alpha-quartz SiO2 [#154], N(O)–P(Si) pair, charge -1, spin 1/2, about C1 symmetry, nucleus: O with 1 Si at 1.61 Å and 1 P at 1.65 Å, 1.65 Å from the atom with the most spin | r2SCAN on HSE06 geometries (remark: this charge is never the stable one; in a test radical the isotropic part was over 25% off the all-electron value) | isotropic ¹⁷O hyperfine coupling a: -49.7 MHz | axial ¹⁷O hyperfine coupling b (A∥ = a + 2b): -2.09 MHz
monoclinic HfO2 [#14], C(i), charge -1, spin 1/2, about C1 symmetry, nucleus: O with 1 C at 1.43 Å and 3 Hf at 2.10 to 2.28 Å, 1.43 Å from the atom with the most spin | HSE06 (remark: this charge is never the stable one) | isotropic ¹⁷O hyperfine coupling a: -16.0 MHz | axial ¹⁷O hyperfine coupling b (A∥ = a + 2b): -24.4 MHz | quadrupole coupling eQVzz/h of ¹⁷O: -4.94 MHz | field-gradient asymmetry η: 0.15 | net spin on the atom (in its Voronoi cell): 0.138 electrons | net s spin on the atom (in its PAW sphere): 0.003 electrons